Computed values

Cu2In2SiGeSe8 [C2] by DFT-PBEsol => hole effective mass (harmonic mean over directions) 0.269 m_0, ΔE_mix vs. I-4 CuInSiSe4 and I-4 CuInGeSe4 0.561 meV per atom
ringwoodite (dimagnesium silicate) by evGW0@r²SCAN => computed largest energy gap near the Fermi level 8.399 eV, computed gap between the highest occupied and lowest unoccupied levels 8.399 eV [lab value: Mg2SiO4 (forsterite, Pnma): optical gap 7.5 eV (single crystal, onset of absorption, possibly excitonic, band gap may be higher, optical transmission)]
Hf5MoFe4 [P4/mmm] by DFT-r2SCAN => length of lattice vector a 3.148 Å, lattice parameter c 15.99 Å, ρ_calc 12.69 g/cc, mean nearest-neighbor separation 2.724 Å, shortest interatomic contact 2.699 Å
TlAsTe2 [R3m] by DFT-r2SCAN (remark: doubtful) => hole effective mass (harmonic mean over directions) 0.678 m_0